Formula	Symmetry	System	Functional	Result
gamma-Y2Si2O7	P21/c	Y vacancy	r2SCAN with HSE06 band edges	unpaired electrons (charge -2) 1; unpaired electrons (charge -3) 0.00
Ag₁.₈₇₅Cu₁.₁₂₅PS₄	Pmn2₁	substitutionally disordered alloy	r²SCAN	volume 19.7 Å³/atom